When the chromium iron silicide CrFe11Si4 [R-3m, No. 166] is calculated with DFT-r2SCAN, the chromium 3d density of states at the Fermi energy per eV per chromium atom is 0.69, the iron 3d density of states at the Fermi energy per eV per iron atom is 0.68 and the silicon 3p density of states at the Fermi energy per eV per silicon atom is 0.19.

We ran DFT-r2SCAN on the cobalt tin boride Co3SnB [Pm-3m, No. 221] and found that its mean atomic volume is 11.5 A^3/atom.

When LiInSiO4 [Pnma] is calculated with DFT-r2SCAN, the energy separation between the two highest valence bands is 0.00 eV.

We ran DFT-r2SCAN on K2MgZnF6 [P4/mmm] and found that its energy above hull (E_hull) is 1 meV atom⁻¹, its cohesive energy is 4.22 eV atom⁻¹ and its crystallographic density Dx is 3.62 g/cm3.